| compound | space group | system | theory | result | observed |
|---|---|---|---|---|---|
| Mg2CuAs2O8 | P-1 | neutral O vacancy (site 1 of 4), 26-atom cell | HSE06 | theoretical gap between filled and empty levels 3.104 eV; net spin moment of the cell 2 μB; largest spin moment on one atom 0.765 μB | - |
| Sc2LiAgHf2Se8 | Imm2 | - | SG4 | formation energy -1.3 eV per atom | - |
| Ta4NbC4 (tantalum niobium carbide) | I4/m | (001) facet, 8.9 Å thick layer | r2SCAN+SOC | surface energy 1.9 J/m² | - |
| CuHg2BSe4 | I-4 | Ga substituting for B, 1 in 5 | HSE06 | substitution energy -1.5 eV | - |
| Ti3Co2IrRh3Al3 | Imm2 | - | r²SCAN | density of states within about 0.4 eV of the Fermi level 0.456 states/eV per atom; shear modulus (Hill average) 99.78 GPa; Young's modulus (Hill average) 259.1 GPa; energy of mixing from TiIrRhAl and TiCoRhAl in the I-4m2 structure 49.59 meV/atom; Poisson's ratio (Hill average) 0.299; longitudinal speed of sound in a polycrystal 6.330 km/s | - |
| TiAg intermetallic | - | thin (101)-oriented layer, around 14 angstroms thick, outermost silver swapped out for gold | HSEsol | density of states within about 0.2 eV of the Fermi level 0.451 states/eV per atom | - |
| rock-salt CoO | - | - | WC | density of states within about 0.4 eV of the Fermi level 1.515 states/eV per atom; spin polarisation near the Fermi level -63.53 %; largest spin moment on one atom 2.308 μB | ordered moment = 3.8 μB (rock salt, for Co) |
| CaY2Se4 (calcium yttrium selenide) | Imma | (110) facet, 11.6 Å thick layer | r2SCAN+rVV10 | electron affinity 3.5 eV | - |